GaS (R-3m, no. 166), Pb(S) center, substituted fraction x = 1/14; HSE06+D3; cell length a: 3.674 Å; unit-cell edge length c: 23.17 Å; average nearest-neighbor distance at the 3-coordinate dopant site: 2.576 Å; change in average atomic volume: 2.638 %
ScZrBi (I4/mmm, no. 139), Hf(Zr) center, substituted fraction x = 1/10; r²SCAN; cell length a: 4.235 Å; unit-cell edge length c: 16.20 Å; average nearest-neighbor distance at the 12-coordinate dopant site: 3.200 Å; change in average atomic volume: -0.110 %
SrPd₂Al (R-3m, no. 166), Ba(Sr) center, substituted fraction x = 1/8; r²SCAN; cell length a: 4.352 Å; unit-cell edge length c: 16.34 Å; average nearest-neighbor distance at the 14-coordinate dopant site: 3.512 Å; change in average atomic volume: 0.972 %
TiVRu (I4mm, no. 107), Hf(Ti) center, substituted fraction x = 1/9; r²SCAN; cell length a: 3.017 Å; unit-cell edge length c: 9.433 Å; average nearest-neighbor distance at the 14-coordinate dopant site: 2.864 Å; change in average atomic volume: 1.367 %
beta-TaNO (P2₁/c, no. 14), Lu(Ta) center, 25% Lu-doped; r²SCAN; cell length a: 5.236 Å; lattice parameter b: 4.837 Å; unit-cell edge length c: 5.464 Å; average nearest-neighbor distance at the 7-coordinate dopant site: 2.262 Å; change in average atomic volume: 6.814 %
BaSr3S4 (Cmmm); HSE; cell length a: 8.679 Å; lattice parameter b: 12.27 Å; unit-cell edge length c: 4.335 Å
1T-SiTe₂, Ir(Si) center, substituted fraction x = 1/9; r²SCAN+rVV10; cell length a: 3.796 Å; unit-cell edge length c: 6.714 Å; average nearest-neighbor distance at the 6-coordinate dopant site: 2.653 Å; change in average atomic volume: -0.488 %
Nb4VC5 (C2/m), B substituting for C (next to 4 Nb and 2 V), 1 in 15; r²SCAN; cell length a: 10.40 Å; lattice parameter b: 3.134 Å; unit-cell edge length c: 7.680 Å; average nearest-neighbor distance at the 6-coordinate dopant site: 2.231 Å; change in average atomic volume: 0.482 %
Cu2As2O7 (C2/c); HSE (remark: not the ground state); cell length a: 7.468 Å; lattice parameter b: 8.236 Å; unit-cell edge length c: 9.869 Å
MgCdZn₂O₄ (P2/m, no. 10); r²SCAN; cell length a: 5.353 Å; lattice parameter b: 3.091 Å; unit-cell edge length c: 5.392 Å
CuTeSe (P2₁3, no. 198), P(Se) center, 12.5% P-doped; r²SCAN; cell length a: 6.367 Å; average nearest-neighbor distance at the 4-coordinate dopant site: 2.436 Å; change in average atomic volume: -1.393 %
Sn₃Pt₂S₁₀ (C2/m, no. 12), Cl(S) center (site 1 of 5), substituted fraction x = 1/30; r²SCAN+D3(BJ); cell length a: 13.23 Å; lattice parameter b: 3.621 Å; unit-cell edge length c: 13.63 Å; average nearest-neighbor distance at the 3-coordinate dopant site: 2.738 Å; change in average atomic volume: -0.332 %
In₆As₅Sb (C2, no. 5); r²SCAN; cell length a: 6.188 Å; lattice parameter b: 18.53 Å; unit-cell edge length c: 6.187 Å
Pb2CdS2Se (P1), Te substituting for Se, 1 in 5; r²SCAN; cell length a: 4.276 Å; lattice parameter b: 4.463 Å; unit-cell edge length c: 9.128 Å; average nearest-neighbor distance at the 6-coordinate dopant site: 3.168 Å; change in average atomic volume: 2.035 %
β-Ta₂N, Ru(Ta) center, substituted fraction x = 1/18; r²SCAN; cell length a: 5.269 Å; unit-cell edge length c: 4.930 Å; average nearest-neighbor distance at the 3-coordinate dopant site: 2.159 Å; change in average atomic volume: -0.665 %
Ta5Al3 (Fmmm), Sc substituting for Ta (14-fold site), 1 in 20; r²SCAN; cell length a: 9.636 Å; lattice parameter b: 9.646 Å; unit-cell edge length c: 11.77 Å; average nearest-neighbor distance at the 14-coordinate dopant site: 3.026 Å; change in average atomic volume: 0.837 %
SrCu₃O₄ (Pm-3n, no. 223), Ga(Cu) center, substituted fraction x = 1/12; r²SCAN; cell length a: 5.682 Å; average nearest-neighbor distance at the 4-coordinate dopant site: 1.952 Å; change in average atomic volume: 0.981 %
Zn₇S₅Te₂ (Cm, no. 8), I(Te) center (site 2 of 2), 25% I-doped; r²SCAN; cell length a: 17.24 Å; lattice parameter b: 3.983 Å; unit-cell edge length c: 9.792 Å; average nearest-neighbor distance at the 4-coordinate dopant site: 2.802 Å; change in average atomic volume: 1.917 %
VCoPtPd (I-4m2, no. 119), Fe(Co) center, substituted fraction x = 1/8; r²SCAN (remark: doubtful); cell length a: 3.804 Å; unit-cell edge length c: 7.612 Å; average nearest-neighbor distance at the 12-coordinate dopant site: 2.699 Å; change in average atomic volume: 0.334 %
YAgW₂O₈ (C2/m, no. 12); r²SCAN; cell length a: 9.884 Å; lattice parameter b: 10.73 Å; unit-cell edge length c: 7.217 Å
Ag₂HgGeS₂Te₂ (Fmm2, no. 42), Br(Te) center, substituted fraction x = 1/8; GGA-PBEsol; cell length a: 8.351 Å; lattice parameter b: 8.690 Å; unit-cell edge length c: 11.82 Å; average nearest-neighbor distance at the 4-coordinate dopant site: 2.957 Å; change in average atomic volume: 0.504 %
SrLaNiO4 (Cmcm), Y substituting for La, 1 in 4; r²SCAN; cell length a: 5.362 Å; lattice parameter b: 12.35 Å; unit-cell edge length c: 5.376 Å; average nearest-neighbor distance at the 9-coordinate dopant site: 2.537 Å; change in average atomic volume: -1.026 %
Hf3NbN4 (R-3m), Ta substituting for Nb, 1 in 4; r²SCAN; cell length a: 3.183 Å; unit-cell edge length c: 31.13 Å; average nearest-neighbor distance at the 6-coordinate dopant site: 2.192 Å; change in average atomic volume: -0.096 %
Ca₂Pt₃PdZn₄ (C222, no. 21), Cu(Zn) center (site 2 of 3), substituted fraction x = 1/12; r²SCAN; cell length a: 5.857 Å; lattice parameter b: 5.858 Å; unit-cell edge length c: 10.67 Å; average nearest-neighbor distance at the 4-coordinate dopant site: 2.538 Å; change in average atomic volume: -0.546 %